- Ta$_{4}$ZnGaC$_{2}$ (P$\bar{6}$m2, #187), (11$\bar{2}$0) slab, d$_{slab}$ = 4.6 Å: SevenNet-l3i5 (machine-learned potential) surface energy 2.22 J/m2
- CdMnBr$_{4}$ (R$\bar{3}$m, #166): HSE06 computed widest gap near the Fermi level 3.888 eV, computed gap between filled and empty levels 3.888 eV, largest spin moment on one atom 4.575 μB
- SrCdAsI (R-3m): PET-OMat-S+D3(BJ) (machine-learned potential) elastic constant C44 8.96 GPa, Poisson's ratio (Hill average) 0.266
- Y5SnTe4 (I4/m), neutral Te vacancy, 30-atom cell: HSE06 density of states within about 0.4 eV of the Fermi level 0.431 states/eV per atom
- Cs$_{2}$SrSe$_{2}$O$_{8}$ (R$\bar{3}$m, #166): AM05 (remark: doubtful: it includes the strain energy of another functional's geometry) formation energy -1.34 eV/atom
- Nb$_{3}$VRu$_{4}$ (P4/mmm, #123), neutral Nb-site vacancy (12-fold site), 32 atoms per supercell: TM density of states within about 0.4 eV of the Fermi level 0.916 states/eV per atom
- B$_{5}$P$_{2}$AsSb$_{2}$ (C2, #5): PET-MAD-S 1.6 (machine-learned potential) lowest optical phonon at the zone centre (negative if imaginary) 162.3 cm⁻¹
- Y$_{6}$C$_{2}$PS$_{3}$ (C2/m, #12), (010) slab, d$_{slab}$ = 11.3 Å: TM (remark: doubtful: it includes the strain energy of another functional's geometry) surface energy 2.02 J/m2
- BaSO4 (Pnma), neutral Ba vacancy, 48-atom cell, from the pure elements: PBEsol formation energy 11.28 eV
- D019 WIr$_{3}$ (P6$_{3}$/mmc, #194): PBEsol formation energy -0.36 eV/atom
- RhPt$_{2}$Ge$_{4}$ (C2/m, #12), (010) slab, d$_{slab}$ = 6.7 Å: r²SCAN surface energy 1.27 J/m2
- Pt$_{6}$AgAu$_{3}$Cu$_{4}$ (P1, #1): EAM (force field) volume 14.3 Å³/atom